[PBEsol] Sn3Ge4C [P3m1], neutral C vacancy, 32-atom cell, from the pure elements (remark: doubtful): defect formation enthalpy ΔHf = -2.51 eV
[BLYP] tetragonal Ni2RhRu(100) surface [I-4m2], 5.4-Å-thick slab (remark: doubtful: it includes the strain energy of another functional's geometry): specific surface energy = 2.02 J/m^2
[r2SCAN] tetragonal Ga2Ti6N [P4/mmm], neutral Ga vacancy, 36-site supercell: density of states within about 0.4 eV of the Fermi energy = 0.945 states/eV per atom
[mBEEF] La3Au8In3 [C2/m], neutral In-on-La antisite (18-fold site), 28-atom cell, from the pure elements (remark: doubtful: it includes the strain energy of another functional's geometry): defect formation enthalpy ΔHf = 2.88 eV
[BEEF-vdW] hexagonal GaCuMn [P63/mmc]: magnetic moment per atom = 1.05 μB per atom
[HSE06+D3(BJ)] TiSn3S8 [P3m1], P substituting for S (site 6 of 8), 1 in 24: calculated energy of the lowest unoccupied state relative to the highest occupied state = 0.000 eV
[HSE06] RbSb2 [C2/m], (110) surface, 8.0 Å film (remark: doubtful: it includes the strain energy of another functional's geometry): specific surface energy = 0.31 J/m^2
[HSE06] monoclinic Pt3Na3K3SbTe5 [Cm], middle one of the dopant pairs: unit-cell edge length a = 12.33 Å, lattice parameter b = 11.99 Å, c = 12.44 Å, minimum distance between the two antimony atoms = 3.967 Å